an O vacancy with added 2 F near the interface of amorphous Al2O3 on amorphous InGaZnO4, 2.4 Å into the amorphous InGaZnO4 from interface 1; HSE06 (remark: one site in one model; a nearby site is lower; a lower state of another sort isn't counted; a lower structure may be missing; includes a wider rearrangement of the stack; not checked against measurements); binding energy relative to 2 separated F interstitials 6.3 Å deep in amorphous InGaZnO₄ (positive for binding), with the Fermi level at the a-InGaZnO₄ CBM: 2.88 eV